Task: estimate the r2SCAN meta-GGA result for PtAu (space group P-6m2, hexagonal) (+1% [0001] uniaxial strain).
Answer: mean transverse strain -0.290 %

Task: estimate the DFT (PBEsol) result for Cu2GaAlO4 (space group P-3m1, trigonal) (-1% [0001] uniaxial strain).
Answer: mean transverse strain 0.307 %

Q: What does r2SCAN+D3(BJ) give for Cd2ZnCl6 (space group P-3m1, trigonal) (+3% [11-20] uniaxial strain)?
A: The mean transverse strain is -0.994 %.

Q: What does r2SCAN meta-GGA give for SrCuSb (space group P63/mmc, hexagonal) (+2% [0001] uniaxial strain)?
A: The mean transverse strain is -0.308 %.

Q: What does r2SCAN meta-GGA give for NbP (niobium phosphide) (space group I41md, tetragonal) (+0.8% [110] uniaxial strain)?
A: The mean transverse strain is -0.166 %.

Q: What does PBE+D3(BJ) give for Bi2Te2Se (space group R3m, rhombohedral) (+0.8% [1-100] uniaxial strain)?
A: The mean transverse strain is -0.270 %.

Q: What does DFT (PBEsol) give for ordered Sn0.1Si0.4Ge0.5 (space group I-4m2, tetragonal) (+1% [110] uniaxial strain)?
A: The mean transverse strain is -0.277 %.

Q: What does DFT (PBEsol) give for chalcopyrite copper gallium selenide (-1% [110] uniaxial strain)?
A: The mean transverse strain is 0.301 %.

Q: What does DFT (PBEsol) give for Fe5Co2Pt2Ni (space group P4/mmm, tetragonal) (+1% [110] uniaxial strain)?
A: The mean transverse strain is -0.325 %.

Task: estimate the DFT (PBE) result for ordered Ge0.2Si0.8 (space group R3m, rhombohedral) (-2% [0001] uniaxial strain).
Answer: mean transverse strain 0.339 %

Task: estimate the DFT (PBE) result for Ag8Cu7Al (space group P3m1, trigonal) (-0.75% [11-20] uniaxial strain).
Answer: mean transverse strain 0.281 %

Task: estimate the DFT (PBEsol) result for CdInTeSe (space group P4/mmm) (+4.5% uniaxial strain along [110]).
Answer: mean transverse strain -0.855 %

Task: estimate the DFT (PBE) result for CoCO3 (cobalt(II) carbonate) (space group R-3c, rhombohedral) (+1.5% [0001] uniaxial strain).
Answer: mean transverse strain -0.314 %

Q: What does DFT-LDA give for MnFeNi6 (space group P4/mmm, tetragonal) (+3% [001] uniaxial strain)?
A: The mean transverse strain is -1.006 %.

Q: What does DFT (PBEsol) give for Mg6CdZnO8 (space group P4/mmm, tetragonal) (+2% [001] uniaxial strain)?
A: The mean transverse strain is -0.534 %.

Q: What does DFT (PBE) give for BaCdBiF (space group P4/nmm) (-1% uniaxial strain along [001])?
A: The mean transverse strain is 0.269 %.

Task: estimate the PBE+D3(BJ) result for ordered WS0.25Se1.75 (space group P3m1, trigonal) (-2% [11-20] uniaxial strain).
Answer: mean transverse strain 0.324 %

Q: What does DFT (PBEsol) give for NbW3O8 (space group Cmmm, orthorhombic) (+3% [001] uniaxial strain) (remark: doubtful: the cells may differ in a second way, such as a distortion that only some of them made, so their differences needn't come from the stated change)?
A: The mean transverse strain is -0.908 %.

Task: estimate the DFT (PBEsol) result for 21R-silicon carbide (space group R3m, rhombohedral) (+0.5% [0001] uniaxial strain).
Answer: mean transverse strain -0.046 %

Task: estimate the DFT (PBEsol) result for TiCoNiSi6 (space group P3m1) (+2% uniaxial strain along [1-100]).
Answer: mean transverse strain -0.661 %

Q: What does DFT (PBEsol) give for CoNiO2 (space group R-3m, rhombohedral) (-0.75% [0001] uniaxial strain)?
A: The mean transverse strain is 0.342 %.

Task: estimate the DFT (PBE) result for ordered Mg0.5Zn0.5O (space group R3m, rhombohedral) (+2.4% [11-20] uniaxial strain).
Answer: mean transverse strain -0.843 %

Task: estimate the DFT (PBE) result for 3R-AgNiO2 (space group R-3m) (-1.6% uniaxial strain along [11-20]).
Answer: mean transverse strain 0.670 %

Task: estimate the DFT (PBEsol) result for MgTa2O6 (magnesium tantalate) (space group P42/mnm, tetragonal) (+1.6% [001] uniaxial strain).
Answer: mean transverse strain -0.467 %

Q: What does DFT (PBEsol) give for Ge3Si3N8 (space group P-6) (+1% uniaxial strain along [0001])?
A: The mean transverse strain is -0.196 %.

Task: estimate the DFT (PBEsol) result for hexagonal La2O3 (space group P-3m1) (+2% uniaxial strain along [11-20]).
Answer: mean transverse strain -0.790 %

Q: What does DFT (PBEsol) give for wurtzite CdS (space group P63mc) (+2% uniaxial strain along [11-20])?
A: The mean transverse strain is -0.747 %.

Task: estimate the DFT (PBEsol) result for Mg2CdZnO4 (space group P4mm) (+0.8% uniaxial strain along [110]).
Answer: mean transverse strain -0.270 %

Task: estimate the PBE+D3(BJ) result for 1T-SnSe2 (space group P-3m1) (-1.5% uniaxial strain along [0001]).
Answer: mean transverse strain 0.227 %

Task: estimate the DFT (PBE) result for alpha-germanium(IV) nitride (+2% [0001] uniaxial strain).
Answer: mean transverse strain -0.462 %

Task: estimate the DFT (PBE) result for Cd5SSe2Te2 (space group R3m, rhombohedral) (+1% [0001] uniaxial strain).
Answer: mean transverse strain -0.289 %

Q: What does DFT (PBE) give for ZrSn3S8 (space group R-3m, rhombohedral) (-3% [0001] uniaxial strain)?
A: The mean transverse strain is 0.613 %.